Calculated properties

| Compound | System | Functional | Remark | Result |
|---|---|---|---|---|
| one Pb atom on free-standing monolayer 1H-NbS2 with two S vacancies, one in each face and as close as they can be | - | rev-vdW-DF2 | the same calculation in r2SCAN+rVV10 missed its lab check | energy at the penetration transition state, referenced to the free atom -1.58 eV; energy of the penetration transition state referenced to bulk Pb 1.57 eV; energy difference between the penetration transition state and an adatom on the pristine sheet, positive if the transition state is higher 2.56 eV |
| one S atom on a suspended h-BN monolayer with an SW defect | faces of the relaxed defect differ, and one is labelled the upper face | HSE06-D3(BJ) on r²SCAN+rVV10 geometries | r2SCAN+rVV10 missed the one such barrier measured; bonds of the sheet break open; new bonds form within the sheet; leaves out a step that changes one of the sheet's bonds; the atom heals the defect; partly strain, at r2SCAN+rVV10's lattice constant | E$_{TS}$ for permeation (relative to the free atom) -2.31 eV; transmission transition-state energy referenced to the adsorbed atom on the undefected layer -1.53 eV |
| one Se atom on free-standing monolayer h-BN with a single B vacancy whose 3 rim atoms are replaced by O | - | r²SCAN+rVV10 | r2SCAN+rVV10 missed the one such barrier measured; bonds of the sheet break open | E$_{TS}$ for permeation (relative to the free atom) 3.09 eV; transmission transition-state energy referenced to the adsorbed atom on the undefected layer 3.54 eV |
| single Cs atom on unsupported 1H-phase WSe$_{2}$ monolayer with a W vacancy and three of the Se atoms bonded to it also missing, cut from the upper face | - | HSE06+rVV10 on r²SCAN+rVV10 geometries | the same calculation in r2SCAN+rVV10 missed its lab check; the saddle is unconfirmed | energy at the penetration transition state, referenced to the free atom 1.04 eV; energy difference between the penetration transition state and an adatom on the pristine sheet, positive if the transition state is higher 2.45 eV |
| one S atom on free-standing graphene with a single C vacancy whose 3 rim atoms are replaced by N | - | r²SCAN+rVV10 | r2SCAN+rVV10 missed the one such barrier measured; bonds of the sheet break open | E$_{TS}$ for permeation (relative to the free atom) 0.92 eV; transmission transition-state energy referenced to the adsorbed atom on the undefected layer 1.48 eV |